- SeS11 (C2): PET-OMat-S (machine-learned potential) (remark: doubtful: it includes the strain energy of another functional's geometry) enthalpy of mixing ΔH_mix with respect to pure P3121 selenium and P3121 sulfur 9.957 meV per atom
- SeS2 (C2): MACE-MPA-0+D3(BJ) (machine-learned potential) (remark: doubtful: it relaxed to a cell whose proportions differ from the given one's by over 8%) enthalpy of mixing ΔH_mix with respect to pure P3121 selenium and P3121 sulfur 33.88 meV per atom